Compound	Symmetry	Theory	Remark	Enthalpy of formation [eV per atom]
TlIrNbLi	F-43m	DFT (PBEsol)	-	-0.20
Cs3RbAuBr3	Amm2	BEEF-vdW	-	-1.62
AgGa7	Fm-3m	PET-OMat-S (machine-learned potential)	-	0.04
lithium metagermanate (Li2GeO3)	P2_12_12_1	DFT-LDA	doubtful: it includes the strain energy of another functional's geometry	-2.14